First-principles data

With r²SCAN, we obtain for La2Rh5Cu2In [P4/mbm] a states at the Fermi level per eV per atom of its element (La 5d) of 0.21, a states at the Fermi level per eV per atom of its element (La 4f) of 0.045, a states at the Fermi level per eV per atom of its element (Rh 4d) of 1.05, a states at the Fermi level per eV per atom of its element (Cu 3d) of 0.41, a states at the Fermi level per eV per atom of its element (In 5s) of 0.062 and a states at the Fermi level per eV per atom of its element (In 5p) of 0.32.
With r2SCAN+rVV10, we obtain for BaSn2O3 (barium tin oxide) [Pca21] a field gradient Vzz (Ba) of -12.7 ×10²¹ V/m², a field gradient's asymmetry (Ba) of 0.76, a quadrupole coupling size (Ba) of 72.5 MHz and a highest NQR line (Ba) of 39.6 MHz.
Calculations on ZrRhSn [P-62c] with r²SCAN yield a field gradient Vzz (Zr) of -4.23 ×10²¹ V/m², a field gradient's asymmetry (Zr) of 0.90, a quadrupole coupling size (Zr) of 18.0 MHz, a highest NQR line (Zr) of 4.85 MHz, a field gradient Vzz (Sn) of -6.19 ×10²¹ V/m² and a field gradient's asymmetry (Sn) of 0.85.
With r²SCAN, we obtain for the V-Cr-Pt compound V2CrPt9 [P4/mmm] a states at the Fermi level of 0.89 per eV per atom.